DFT results

r2SCAN+rVV10 run on Tl2HgZnCl6 (space group C2/m) finished: volume = 25.8 Å³ per atom
r2SCAN run on SrNi2GeP (space group I4mm) finished: elastic tensor component C11 = 190 GPa, elastic tensor component C12 = 31.6 GPa, elastic tensor component C13 = 45.8 GPa, elastic tensor component C33 = 58.1 GPa, elastic tensor component C44 = 58.1 GPa, elastic tensor component C66 = 34.3 GPa
r2SCAN run on Zr6FePt2 (space group Amm2) finished: density of states at the Fermi energy including spin-orbit interaction = 0.86 per eV per atom, atomization energy per atom with SOC = 5.89 eV atom⁻¹
r2SCAN run on Y3Mg3PdCuAg (space group P-6) finished: g(EF) = 0.81 per eV per atom